Relaxed structures from a DFT study of interstitial H near the interface of HfO2 on Ga-terminated GaAs(001)

They can include metastable forms and reference structures, such as a clean host or a free molecule. Learned potentials proposed many of the starting structures, and made any amorphous part.

A periodic cell (As40Ga48H3Hf38O87, charge -1), relaxed in r2SCAN:
216
Lattice="11.3358 0 0 0 11.3358 0 0.2078 -0.655 27.7449" pbc="T T T"
Ga 8.334 0.391 0.238
Ga 5.525 8.321 0.243
Ga 3.365 10.87 0.193
Ga 5.938 2.715 0.446
Ga 11.071 3.046 0.378
Ga 2.514 5.543 0.458
Ga 0.395 8.16 0.577
Ga 8.681 5.578 0.764
As 7.212 9.777 1.509
As 4.349 1.298 1.627
As 4.206 6.886 1.736
As 1.674 9.826 1.741
As 9.946 1.4 1.76
As 1.347 4.069 1.903
As 7.18 4.151 1.958
As 10.12 7.037 2.008
Ga 5.771 11.136 3.029
Ga 0.139 -0.065 3.055
Ga 2.935 2.668 3.162
Ga 5.714 5.615 3.198
Ga 2.896 8.334 3.233
Ga 8.595 8.537 3.179
Ga 8.448 2.56 3.404
Ga 0.082 5.538 3.412
As 4.335 9.778 4.548
As 1.501 1.295 4.587
As 4.307 4.174 4.592
As 7.173 7.042 4.577
As 10.079 9.894 4.575
As 9.943 4.103 4.684
As 1.524 6.982 4.725
As 6.919 1.038 4.838
H 5.938 0.102 5.843
Ga 2.934 -0.135 5.995
Ga 0.1 2.736 6.033
Ga 5.728 2.801 6.047
Ga 8.572 5.596 6.033
Ga 0.091 8.441 6.042
Ga 5.755 8.426 6.013
Ga 8.67 -0.114 6.072
Ga 2.944 5.567 6.083
As 4.335 1.307 7.412
As 9.992 7.016 7.436
As 7.176 9.815 7.437
As 10.05 1.329 7.492
As 1.519 4.131 7.451
As 7.164 4.194 7.492
As 4.369 6.999 7.478
As 1.507 9.834 7.486
Ga 5.761 -0.087 8.825
Ga 2.964 2.725 8.833
Ga 0.078 5.561 8.802
Ga 8.557 8.407 8.847
Ga 0.095 -0.092 8.931
Ga 8.601 2.74 8.888
Ga 5.762 5.603 8.931
Ga 2.929 8.401 8.897
As 1.575 1.346 10.279
As 7.167 1.302 10.291
As 4.331 4.148 10.303
As 10.024 4.192 10.291
As 1.494 6.912 10.254
As 7.181 7.037 10.336
As 4.375 9.847 10.291
As 9.932 9.816 10.288
Ga 0.202 2.804 11.641
Ga 11.348 8.319 11.578
Ga 2.978 -0.058 11.706
Ga 5.772 2.74 11.695
Ga 2.893 5.523 11.744
Ga 8.608 5.62 11.71
Ga 8.483 -0.164 11.779
Ga 5.77 8.467 11.759
As 10.093 1.351 12.904
As 1.507 9.706 12.861
As 7.174 4.228 13.121
As 4.332 7.007 13.069
As 4.392 1.374 13.186
As 9.962 7.017 13.178
As 1.519 4.111 13.267
As 7.059 9.805 13.363
Ga 11.175 10.888 14.068
Ga 8.602 2.644 14.242
Ga 2.772 8.305 14.397
Ga 5.576 5.494 14.489
Ga 0.269 5.83 14.495
Ga 6.005 0.32 14.712
Ga 3.267 2.984 14.651
Ga 8.697 8.502 14.707
O 7.58 1.288 14.916
O 9.826 9.952 14.956
O 1.63 6.983 15.075
O 4.294 4.389 15.324
H 3.311 9.27 15.486
O 0.598 -0.148 15.735
O 9.056 2.98 16.037
O 3.136 2.004 16.17
O 5.94 6.088 16.205
O 11.119 5.426 16.267
O 8.21 7.809 16.391
O 5.85 0.796 16.526
O 10.877 8.092 16.502
O 5.469 9.098 16.829
Hf 1.691 0.896 17.036
Hf 7.854 1.459 17.012
Hf 10.5 10.171 16.953
O 0.776 2.741 17.145
Hf 1.377 6.977 17.134
O 8.784 -0.197 17.203
O 3.447 7.241 17.162
O 3.365 -0.236 17.267
Hf 10.42 3.812 17.284
Hf 4.231 5.244 17.273
Hf 6.403 7.579 17.508
O 2.199 5.118 17.626
O 1.647 8.97 17.759
Hf 9.708 7.333 17.92
Hf 3.741 9.239 17.858
Hf 4.586 1.405 17.999
O 11.396 0.265 18.189
O 4.084 3.474 18.285
O 9.252 5.308 18.3
O 9.208 2.321 18.549
O 6.594 2.044 18.605
O 5.335 6.082 18.726
O 10.298 9.156 18.755
Hf 1.98 3.54 18.866
O 0.193 6.92 18.876
O 7.9 7.822 18.931
O 2.486 1.528 18.973
O 11.272 3.874 19.191
O 4.958 0.061 19.398
O 5.015 8.49 19.351
Hf 0.88 8.963 19.666
Hf 10.596 1.123 19.84
O 2.542 7.332 20.044
O 2.734 10.065 20.006
Hf 9.627 4.711 20.189
Hf 7.665 2.125 20.302
O 8.828 0.446 20.419
O 2.291 4.595 20.572
Hf 4.517 6.758 20.556
O 0.223 10.736 20.656
O 7.721 4.121 20.841
Hf 4.882 10.004 20.812
Hf 7.926 8.052 20.878
O 0.81 1.878 21.034
Hf 2.328 0.439 21.111
O 9.733 2.744 21.07
O 9.274 6.543 21.094
O 5.043 4.756 21.301
O 6.774 9.695 21.325
O 6.442 6.81 21.36
O 11.158 5.086 21.535
Hf 1.451 6.387 21.488
O 0.46 8.178 21.516
O 9.257 9.402 21.632
O 3.509 2.178 21.695
O 6.756 1.175 21.82
O 4.378 8.347 21.969
O 4.135 -0.093 22.187
Hf 3.408 4.061 22.23
Hf 8.086 -0.368 22.285
Hf 11.268 3.12 22.443
Hf 6.684 4.952 22.443
O 3.233 6.215 22.424
Hf 11.082 9.866 22.624
O 1.623 10.765 22.731
O 9.917 0.201 23.145
Hf 10.046 6.311 23.09
O 1.642 3.893 23.208
O 7.984 6.269 23.332
Hf 4.721 1.464 23.392
O 9.916 4.24 23.537
O 0.695 6.427 23.518
O 6.369 3.063 23.568
O 10.122 8.323 23.728
Hf 4.164 7.642 23.86
O 0.358 1.969 24.007
O 5.563 5.646 24.048
O 7.684 10.277 24.1
O 3.916 3.418 24.19
O 4.365 9.766 24.441
O 2.999 1.117 24.504
O 2.299 8.304 24.521
O 6.056 8.004 24.56
Hf 2.431 10.392 24.679
O 5.908 0.713 24.835
O 11.514 10.235 24.763
Hf 10.573 0.719 25.145
Hf 1.928 2.928 25.078
O 3.345 6.139 25.235
O 9.151 2.163 25.291
Hf 7.139 2.357 25.334
O 9.642 6.283 25.274
Hf 7.409 6.534 25.296
Hf 6.181 9.857 25.303
Hf 1.397 6.58 25.416
O 7.769 4.397 25.5
Hf 9.863 4.252 25.572
O 0.62 4.577 25.564
Hf 9.905 8.808 25.625
Hf 4.754 4.706 25.695
O 8.001 8.353 26.117
O 0.528 1.81 26.44
O 11.425 7.926 26.547
O 9.583 10.688 26.454
O 5.736 3.078 26.634
O 3.094 3.878 26.649
O 2.474 10.622 26.595
O 5.862 6.241 26.687
O 7.329 0.954 27.202
O 5.091 9.268 27.162
H 8.271 5.906 27.443
O 1.758 6.296 27.512
O 10.042 3.732 27.568

A periodic cell (As40Ga48H3Hf38O87, charge -1), relaxed in r2SCAN:
216
Lattice="11.3358 0 0 0 11.3358 0 0.2078 -0.655 27.7449" pbc="T T T"
Ga 8.312 0.369 0.242
Ga 3.366 10.866 0.198
Ga 5.526 8.32 0.25
Ga 5.917 2.685 0.434
Ga 11.075 3.059 0.378
Ga 2.523 5.548 0.457
Ga 0.395 8.161 0.574
Ga 8.693 5.602 0.757
As 7.201 9.783 1.543
As 4.344 1.289 1.646
As 9.951 1.383 1.742
As 4.214 6.882 1.744
As 1.662 9.831 1.736
As 1.355 4.073 1.899
As 7.161 4.172 1.909
As 10.126 7.043 2.016
Ga 5.8 11.184 3.084
Ga 0.134 11.25 3.09
Ga 2.927 2.663 3.166
Ga 5.706 5.598 3.225
Ga 2.905 8.354 3.225
Ga 8.592 8.53 3.194
Ga 8.588 2.739 3.269
Ga 0.108 5.554 3.407
As 4.348 9.799 4.544
As 1.502 1.285 4.594
As 7.168 1.288 4.574
As 4.317 4.132 4.602
As 7.185 7.011 4.585
As 10.077 9.869 4.595
As 9.984 4.126 4.715
As 1.553 6.981 4.723
Ga 8.663 -0.039 5.993
Ga 5.775 2.716 6.005
Ga 5.713 8.36 5.987
Ga 2.937 11.187 6.006
Ga 0.112 2.706 6.059
Ga 2.952 5.537 6.093
Ga 8.577 5.589 6.072
Ga 0.088 8.396 6.069
H 5.916 11.115 6.259
As 6.934 10.07 7.199
As 4.36 1.292 7.388
As 10.045 1.309 7.499
As 1.52 4.119 7.463
As 7.157 4.15 7.482
As 4.371 6.963 7.495
As 9.981 7.01 7.473
As 1.507 9.817 7.49
Ga 8.426 8.536 8.675
Ga 2.982 2.716 8.812
Ga 0.074 5.551 8.802
Ga 5.721 -0.055 8.923
Ga 8.603 2.727 8.897
Ga 2.931 8.387 8.903
Ga 0.083 -0.125 8.956
Ga 5.782 5.581 8.957
As 1.589 1.333 10.265
As 7.183 1.303 10.334
As 4.333 4.129 10.311
As 10.027 4.18 10.295
As 1.494 6.898 10.257
As 7.219 7.052 10.297
As 4.367 9.816 10.328
As 9.902 9.774 10.264
Ga 0.209 2.784 11.635
Ga 11.334 8.313 11.566
Ga 2.968 -0.074 11.722
Ga 5.776 2.739 11.721
Ga 2.896 5.512 11.748
Ga 8.595 5.619 11.697
Ga 8.511 -0.193 11.783
Ga 5.792 8.419 11.758
As 10.104 1.336 12.911
As 1.501 9.686 12.866
As 7.182 4.221 13.136
As 4.335 6.99 13.08
As 4.391 1.358 13.196
As 9.962 7.002 13.174
As 1.521 4.096 13.267
As 7.064 9.786 13.36
Ga 11.177 10.871 14.076
Ga 8.606 2.626 14.245
Ga 2.771 8.292 14.399
Ga 5.576 5.474 14.495
Ga 0.268 5.816 14.491
Ga 6.011 0.299 14.715
Ga 3.265 2.968 14.657
Ga 8.7 8.488 14.704
O 7.584 1.269 14.922
O 9.827 9.94 14.966
O 1.625 6.97 15.078
O 4.292 4.373 15.335
H 3.297 9.254 15.504
O 0.599 -0.162 15.746
O 9.059 2.963 16.044
O 3.135 1.995 16.184
O 5.941 6.07 16.212
O 11.12 5.413 16.271
O 8.214 7.793 16.393
O 5.851 0.782 16.533
O 10.876 8.08 16.51
O 5.471 9.08 16.822
Hf 1.691 0.883 17.045
Hf 7.853 1.447 17.015
Hf 10.499 10.16 16.958
Hf 1.371 6.962 17.134
O 8.784 -0.208 17.217
O 0.773 2.728 17.155
O 3.441 7.224 17.16
O 3.368 -0.246 17.285
Hf 10.418 3.803 17.286
Hf 4.229 5.232 17.277
Hf 6.41 7.564 17.502
O 2.196 5.105 17.629
O 1.645 8.956 17.764
Hf 3.739 9.217 17.842
Hf 9.707 7.323 17.926
Hf 4.587 1.402 18.003
O 11.395 0.253 18.199
O 4.082 3.467 18.297
O 9.248 5.298 18.303
O 6.594 2.044 18.605
O 9.205 2.312 18.56
O 5.332 6.08 18.73
O 10.296 9.145 18.763
Hf 1.975 3.53 18.869
O 0.191 6.907 18.885
O 7.898 7.817 18.934
O 2.48 1.519 18.985
O 11.268 3.865 19.197
O 4.958 0.084 19.427
O 5.006 8.493 19.35
Hf 0.879 8.958 19.669
Hf 10.592 1.117 19.844
O 2.541 7.327 20.048
O 2.731 10.061 20.015
Hf 9.625 4.704 20.192
Hf 7.661 2.12 20.304
O 8.824 0.441 20.429
O 2.284 4.588 20.577
Hf 4.515 6.759 20.556
O 0.219 10.729 20.664
O 7.716 4.116 20.842
Hf 4.876 10.003 20.811
Hf 7.925 8.052 20.879
O 0.804 1.871 21.043
Hf 2.327 0.436 21.111
O 9.729 2.74 21.079
O 9.27 6.538 21.097
O 5.039 4.757 21.304
O 6.769 9.692 21.331
O 6.44 6.809 21.361
O 11.154 5.081 21.541
Hf 1.447 6.383 21.487
O 0.456 8.173 21.522
O 9.253 9.4 21.64
O 3.51 2.175 21.698
O 6.752 1.173 21.831
O 4.376 8.344 21.973
O 4.129 -0.1 22.197
Hf 3.403 4.059 22.23
Hf 8.081 -0.372 22.292
Hf 11.264 3.115 22.447
Hf 6.683 4.955 22.439
O 3.227 6.213 22.428
Hf 11.08 9.864 22.628
O 1.618 10.766 22.739
Hf 10.043 6.31 23.09
O 9.914 0.199 23.154
O 1.64 3.885 23.214
O 7.982 6.267 23.335
Hf 4.72 1.462 23.387
O 9.909 4.238 23.54
O 0.692 6.421 23.522
O 6.371 3.067 23.571
O 10.12 8.319 23.733
Hf 4.163 7.641 23.861
O 0.349 1.971 24.021
O 5.564 5.648 24.051
O 7.69 10.274 24.113
O 3.916 3.418 24.191
O 4.363 9.763 24.448
O 2.996 1.118 24.506
O 2.297 8.302 24.525
O 6.057 8.006 24.562
Hf 2.431 10.392 24.681
O 5.906 0.712 24.832
O 11.51 10.232 24.772
Hf 1.93 2.925 25.08
Hf 10.568 0.714 25.152
O 3.345 6.136 25.237
O 9.146 2.159 25.304
Hf 7.135 2.358 25.33
O 9.636 6.281 25.28
Hf 7.405 6.534 25.297
Hf 6.18 9.858 25.308
Hf 1.397 6.577 25.416
O 7.765 4.397 25.513
Hf 9.862 4.25 25.57
O 0.618 4.574 25.57
Hf 9.9 8.804 25.628
Hf 4.754 4.704 25.694
O 7.997 8.351 26.129
O 0.525 1.804 26.454
O 11.422 7.92 26.546
O 9.584 10.682 26.472
O 5.732 3.068 26.635
O 2.482 10.628 26.599
O 3.095 3.878 26.651
O 5.862 6.24 26.693
O 7.31 0.925 27.199
O 5.093 9.264 27.17
H 8.264 5.932 27.459
O 1.761 6.298 27.514
O 10.041 3.739 27.573

A periodic cell (As40Ga48H3Hf38O87, charge -1), relaxed in r2SCAN:
216
Lattice="11.3358 0 0 0 11.3358 0 0.2078 -0.655 27.7449" pbc="T T T"
Ga 8.303 0.368 0.238
Ga 5.519 8.32 0.247
Ga 3.358 10.865 0.204
Ga 5.911 2.686 0.439
Ga 11.073 3.061 0.375
Ga 2.513 5.542 0.455
Ga 0.393 8.163 0.578
Ga 8.683 5.59 0.766
As 7.199 9.775 1.532
As 4.344 1.283 1.657
As 9.953 1.377 1.729
As 4.21 6.868 1.732
As 1.665 9.826 1.751
As 1.35 4.07 1.905
As 7.157 4.157 1.929
As 10.122 7.039 2.01
Ga 5.805 11.17 3.083
Ga 0.123 11.253 3.091
Ga 2.925 2.658 3.176
Ga 5.694 5.599 3.229
Ga 2.914 8.33 3.223
Ga 8.589 8.525 3.185
Ga 8.603 2.717 3.271
Ga 0.099 5.555 3.407
As 4.354 9.778 4.541
As 1.471 1.301 4.598
As 7.181 1.267 4.572
As 4.293 4.151 4.612
As 7.163 7.031 4.58
As 10.049 9.883 4.592
As 9.967 4.135 4.716
As 1.537 6.987 4.724
Ga 8.605 -0.077 6.034
Ga 5.807 2.771 5.968
Ga 5.744 8.417 6.023
Ga 2.867 11.147 5.965
Ga 0.095 2.737 6.076
Ga 2.914 5.545 6.113
Ga 8.539 5.597 6.059
Ga 0.071 8.423 6.055
H 5.601 0.014 6.233
As 4.605 1.035 7.164
As 9.982 7 7.45
As 7.176 9.824 7.411
As 10.016 1.314 7.49
As 1.52 4.109 7.492
As 7.142 4.174 7.497
As 4.36 6.987 7.483
As 1.476 9.821 7.501
Ga 3.124 2.605 8.661
Ga 0.073 5.548 8.805
Ga 8.56 8.415 8.829
Ga 5.806 -0.139 8.919
Ga 8.592 2.735 8.899
Ga 2.921 8.393 8.903
Ga 0.086 -0.079 8.957
Ga 5.734 5.583 8.961
As 1.608 1.379 10.231
As 7.168 1.316 10.334
As 4.291 4.124 10.298
As 10.018 4.186 10.297
As 1.487 6.905 10.259
As 7.176 7.043 10.321
As 4.353 9.831 10.324
As 9.922 9.816 10.294
Ga 0.216 2.786 11.623
Ga 11.344 8.318 11.581
Ga 2.942 -0.04 11.699
Ga 5.747 2.766 11.706
Ga 2.901 5.52 11.749
Ga 8.597 5.622 11.704
Ga 8.49 -0.16 11.801
Ga 5.764 8.452 11.776
As 10.102 1.354 12.916
As 1.499 9.707 12.866
As 7.169 4.233 13.127
As 4.324 7.009 13.095
As 4.378 1.372 13.189
As 9.955 7.013 13.177
As 1.515 4.106 13.265
As 7.056 9.804 13.368
Ga 11.171 10.886 14.077
Ga 8.596 2.645 14.243
Ga 2.758 8.309 14.407
Ga 5.568 5.485 14.497
Ga 0.262 5.819 14.49
Ga 5.994 0.321 14.714
Ga 3.256 2.977 14.656
Ga 8.693 8.498 14.706
O 7.566 1.293 14.92
O 9.822 9.949 14.964
O 1.613 6.983 15.077
O 4.285 4.381 15.334
H 3.271 9.272 15.518
O 0.594 -0.155 15.748
O 9.05 2.977 16.043
O 3.126 2.002 16.183
O 5.938 6.072 16.216
O 11.114 5.421 16.271
O 8.205 7.803 16.394
O 5.843 0.789 16.536
O 10.865 8.088 16.511
O 5.462 9.082 16.814
Hf 1.685 0.891 17.047
Hf 7.845 1.458 17.012
Hf 10.492 10.168 16.958
Hf 1.36 6.967 17.133
O 8.778 -0.196 17.21
O 0.764 2.734 17.158
O 3.431 7.227 17.154
O 3.363 -0.238 17.291
Hf 10.41 3.811 17.287
Hf 4.221 5.237 17.277
Hf 6.402 7.57 17.502
O 2.188 5.111 17.63
O 1.636 8.96 17.764
Hf 3.73 9.22 17.831
Hf 9.698 7.332 17.928
Hf 4.58 1.411 18.008
O 11.389 0.258 18.201
O 4.074 3.474 18.299
O 9.239 5.306 18.303
O 6.588 2.055 18.603
O 9.199 2.319 18.558
O 5.321 6.089 18.731
O 10.288 9.154 18.763
Hf 1.966 3.537 18.871
O 0.181 6.915 18.885
O 7.888 7.824 18.934
O 2.471 1.527 18.986
O 11.26 3.875 19.198
O 4.993 8.502 19.345
O 4.951 0.104 19.439
Hf 0.872 8.965 19.67
Hf 10.584 1.123 19.844
O 2.531 7.334 20.049
O 2.721 10.07 20.018
Hf 9.616 4.712 20.191
Hf 7.653 2.126 20.304
O 8.815 0.447 20.427
O 2.275 4.595 20.579
Hf 4.505 6.766 20.556
O 0.21 10.735 20.666
O 7.707 4.123 20.842
Hf 4.865 10.011 20.809
Hf 7.915 8.058 20.88
O 0.795 1.878 21.043
Hf 2.318 0.442 21.115
O 9.72 2.746 21.078
O 9.261 6.545 21.098
O 5.029 4.763 21.303
O 6.76 9.699 21.325
O 6.431 6.815 21.362
O 11.145 5.087 21.542
Hf 1.438 6.389 21.489
O 0.447 8.179 21.522
O 9.244 9.404 21.64
O 3.5 2.181 21.701
O 6.746 1.181 21.832
O 4.368 8.35 21.973
O 4.121 -0.095 22.198
Hf 3.395 4.065 22.231
Hf 8.071 -0.367 22.29
Hf 11.255 3.122 22.446
Hf 6.673 4.96 22.438
O 3.218 6.219 22.429
Hf 11.071 9.868 22.628
O 1.609 10.77 22.741
Hf 10.034 6.315 23.09
O 9.903 0.202 23.156
O 1.631 3.891 23.215
O 7.973 6.272 23.334
Hf 4.71 1.466 23.389
O 9.901 4.243 23.543
O 0.683 6.427 23.524
O 6.36 3.072 23.574
O 10.11 8.324 23.734
Hf 4.154 7.646 23.861
O 0.339 1.975 24.018
O 5.554 5.652 24.05
O 7.672 10.28 24.108
O 3.907 3.421 24.191
O 4.353 9.769 24.449
O 2.985 1.122 24.508
O 2.289 8.306 24.528
O 6.046 8.011 24.563
Hf 2.42 10.396 24.686
O 5.895 0.718 24.837
O 11.502 10.236 24.774
Hf 10.558 0.718 25.149
Hf 1.92 2.927 25.079
O 3.337 6.138 25.238
O 9.137 2.163 25.306
Hf 7.126 2.362 25.332
O 9.627 6.287 25.283
Hf 7.396 6.539 25.294
Hf 6.168 9.864 25.309
Hf 1.39 6.579 25.418
O 7.756 4.402 25.511
Hf 9.852 4.255 25.573
O 0.607 4.578 25.572
Hf 9.895 8.804 25.63
Hf 4.746 4.707 25.694
O 7.989 8.354 26.127
O 0.52 1.806 26.45
O 9.573 10.683 26.467
O 5.726 3.072 26.642
O 3.086 3.877 26.648
O 11.419 7.924 26.55
O 2.476 10.63 26.604
O 5.854 6.242 26.69
O 7.301 0.927 27.201
O 5.083 9.265 27.171
H 8.247 5.915 27.469
O 1.755 6.297 27.516
O 10.034 3.735 27.574

A periodic cell (As40Ga48H3Hf38O87, net moment 1 μB), relaxed in r2SCAN:
216
Lattice="11.3358 0 0 0 11.3358 0 0.2078 -0.655 27.7449" pbc="T T T"
Ga 8.315 0.358 0.238
Ga 5.527 8.311 0.239
Ga 3.375 10.86 0.196
Ga 5.919 2.67 0.426
Ga 11.076 3.055 0.37
Ga 2.526 5.538 0.451
Ga 0.401 8.157 0.571
Ga 8.692 5.591 0.758
As 7.203 9.773 1.539
As 4.355 1.276 1.656
As 9.951 1.377 1.742
As 4.217 6.876 1.744
As 1.672 9.827 1.737
As 1.359 4.064 1.897
As 7.161 4.156 1.909
As 10.131 7.036 2.01
Ga 5.813 11.168 3.08
Ga 0.144 11.252 3.076
Ga 2.932 2.656 3.157
Ga 5.703 5.584 3.214
Ga 2.906 8.344 3.221
Ga 8.597 8.523 3.176
Ga 8.595 2.736 3.264
Ga 0.113 5.55 3.393
As 1.513 1.278 4.591
As 7.184 1.275 4.581
As 4.323 4.115 4.602
As 7.184 7.005 4.566
As 4.357 9.784 4.554
As 10.08 9.868 4.575
As 9.989 4.125 4.708
As 1.554 6.973 4.719
Ga 8.69 -0.047 5.992
Ga 0.117 2.703 6.044
Ga 5.772 2.702 6.011
Ga 8.555 5.576 6.048
Ga 5.724 8.336 5.985
Ga 0.098 8.416 6.046
Ga 2.942 11.189 6.01
Ga 2.955 5.53 6.081
H 6.078 10.943 6.374
As 7.033 9.977 7.283
As 4.336 1.311 7.425
As 9.984 7.005 7.429
As 10.043 1.324 7.494
As 1.51 4.127 7.451
As 7.155 4.143 7.475
As 4.358 6.966 7.488
As 1.509 9.819 7.484
Ga 2.956 2.738 8.836
Ga 0.068 5.556 8.81
Ga 8.549 8.414 8.828
Ga 0.092 -0.105 8.929
Ga 5.718 -0.051 8.929
Ga 8.602 2.736 8.898
Ga 5.763 5.569 8.928
Ga 2.921 8.388 8.902
As 1.574 1.339 10.269
As 7.176 1.316 10.326
As 4.326 4.141 10.308
As 10.02 4.188 10.296
As 1.484 6.907 10.254
As 7.175 7.03 10.314
As 4.351 9.825 10.316
As 9.916 9.822 10.279
Ga 0.203 2.797 11.645
Ga 11.332 8.315 11.575
Ga 2.958 -0.063 11.725
Ga 5.764 2.748 11.719
Ga 2.883 5.517 11.749
Ga 8.602 5.619 11.715
Ga 8.483 -0.169 11.799
Ga 5.768 8.446 11.764
As 10.093 1.349 12.908
As 1.487 9.696 12.865
As 7.171 4.229 13.135
As 4.324 6.996 13.064
As 4.377 1.375 13.189
As 9.955 7.019 13.178
As 1.509 4.114 13.27
As 7.05 9.795 13.359
Ga 11.158 10.878 14.075
Ga 8.598 2.635 14.253
Ga 2.774 8.302 14.397
Ga 5.571 5.498 14.497
Ga 0.264 5.838 14.509
Ga 6 0.32 14.702
Ga 3.259 2.991 14.659
Ga 8.685 8.499 14.715
O 7.587 1.264 14.913
O 9.802 9.957 14.96
O 1.637 6.978 15.083
O 4.29 4.394 15.325
H 3.339 9.274 15.456
O 0.573 -0.146 15.738
O 9.041 2.973 16.047
O 3.123 2.018 16.178
O 5.931 6.102 16.206
O 11.094 5.436 16.272
O 8.207 7.809 16.395
O 5.829 0.822 16.503
O 10.886 8.107 16.502
O 5.473 9.121 16.854
Hf 1.664 0.906 17.03
Hf 7.833 1.455 17.021
Hf 10.479 10.177 16.961
O 0.768 2.756 17.134
Hf 1.397 7.001 17.145
O 3.334 -0.228 17.217
O 8.758 -0.2 17.216
O 3.463 7.263 17.188
Hf 10.406 3.817 17.286
Hf 4.227 5.251 17.277
Hf 6.388 7.586 17.523
O 2.196 5.13 17.627
O 1.663 8.983 17.778
Hf 9.712 7.327 17.909
Hf 3.759 9.291 17.9
Hf 4.561 1.389 17.979
O 11.372 0.28 18.19
O 4.074 3.472 18.282
O 9.252 5.307 18.309
O 6.561 2 18.629
O 9.175 2.325 18.566
O 5.34 6.062 18.733
O 10.292 9.154 18.756
Hf 1.98 3.541 18.857
O 0.197 6.926 18.875
O 7.904 7.814 18.929
O 2.477 1.52 18.97
O 11.263 3.852 19.195
O 4.935 -0.079 19.278
O 5.032 8.46 19.37
Hf 0.872 8.957 19.67
Hf 10.588 1.13 19.85
O 2.725 10.056 20.019
O 2.541 7.325 20.054
Hf 9.624 4.703 20.195
Hf 7.654 2.121 20.306
O 8.823 0.447 20.436
O 2.285 4.589 20.572
Hf 4.517 6.748 20.554
O 0.22 10.736 20.663
O 7.715 4.117 20.84
Hf 4.886 9.987 20.816
Hf 7.927 8.048 20.874
O 0.802 1.872 21.049
Hf 2.311 0.426 21.121
O 9.728 2.743 21.086
O 9.27 6.537 21.102
O 5.042 4.747 21.308
O 6.773 9.686 21.341
O 6.443 6.804 21.365
O 11.157 5.081 21.541
Hf 1.452 6.384 21.492
O 0.453 8.172 21.525
O 9.254 9.4 21.638
O 3.503 2.171 21.69
O 6.73 1.159 21.819
O 4.375 8.341 21.972
O 4.135 -0.091 22.165
Hf 3.401 4.053 22.223
Hf 8.083 -0.374 22.291
Hf 11.266 3.118 22.45
Hf 6.687 4.957 22.437
O 3.231 6.208 22.433
Hf 11.078 9.859 22.63
O 1.622 10.752 22.744
Hf 10.045 6.311 23.09
O 9.915 0.196 23.157
O 1.643 3.884 23.219
O 7.986 6.267 23.339
Hf 4.728 1.46 23.377
O 9.912 4.24 23.544
O 0.693 6.422 23.528
O 6.382 3.062 23.567
O 10.117 8.318 23.735
Hf 4.166 7.638 23.861
O 0.351 1.968 24.023
O 5.572 5.646 24.054
O 7.694 10.274 24.116
O 3.925 3.41 24.186
O 4.366 9.771 24.439
O 2.999 1.111 24.497
O 2.307 8.298 24.537
O 6.055 8.006 24.568
Hf 2.432 10.388 24.688
O 5.908 0.713 24.828
O 11.512 10.227 24.775
Hf 10.568 0.709 25.149
Hf 1.935 2.916 25.076
O 3.35 6.126 25.238
O 9.15 2.157 25.31
Hf 7.141 2.358 25.323
O 9.636 6.282 25.289
Hf 7.406 6.533 25.295
Hf 6.181 9.863 25.304
Hf 1.403 6.57 25.416
O 7.767 4.397 25.519
Hf 9.866 4.251 25.57
O 0.621 4.569 25.577
Hf 9.902 8.795 25.632
Hf 4.76 4.696 25.687
O 7.997 8.348 26.138
O 0.529 1.795 26.456
O 9.592 10.674 26.478
O 5.737 3.058 26.638
O 11.429 7.916 26.55
O 2.488 10.633 26.607
O 3.102 3.868 26.652
O 5.862 6.234 26.697
O 7.308 0.905 27.201
O 5.095 9.259 27.173
H 8.251 5.928 27.479
O 1.77 6.294 27.521
O 10.043 3.735 27.578
